Computed values

r2SCAN+rVV10 run on V2B3 (space group Cmcm), partner: Cu(001), face: (0 1 0) finished: work of adhesion to Cu(001) by r2SCAN+rVV10 = 3.40 J/m², wetting ratio with Cu(001) by r2SCAN+rVV10 = 0.83, energy of the interface with Cu(001) by r2SCAN+rVV10 = 2.71 J/m²
r2SCAN+rVV10 run on Ru4ScDySi2C2 (space group Amm2), partner: Cu(001) finished: work of adhesion to Cu(001) by r2SCAN+rVV10 = 3.74 J/m²
r2SCAN+rVV10 run on Hf6MgB8C3 (space group P-3m1), partner: Cu(001) finished: work of adhesion to Cu(001) by r2SCAN+rVV10 = 6.05 J/m², wetting ratio with Cu(001) by r2SCAN+rVV10 = 1.48
r2SCAN+rVV10 run on Ta2N3Cl (space group C2/m), partner: Cu(001) finished: work of adhesion to Cu(001) by r2SCAN+rVV10 = 0.35 J/m², wetting ratio with Cu(001) by r2SCAN+rVV10 = 0.09, energy of the interface with Cu(001) by r2SCAN+rVV10 = 2.00 J/m²
r2SCAN+rVV10 run on anatase (titanium(IV) oxide), partner: Cu(001) finished: work of adhesion to Cu(001) by r2SCAN+rVV10 = 0.99 J/m², wetting ratio with Cu(001) by r2SCAN+rVV10 = 0.24, energy of the interface with Cu(001) by r2SCAN+rVV10 = 1.88 J/m²
r2SCAN+rVV10 run on CrTiB3 (space group Cmcm), partner: Cu(001) finished: work of adhesion to Cu(001) by r2SCAN+rVV10 = 3.32 J/m²